First-principles data

We ran rSCAN on ordered Al0.5Ga1.5Se3 [P1, #1] (remark: doubtful: it includes the strain energy of another functional's geometry) and found that its E_f is -0.8 eV per atom.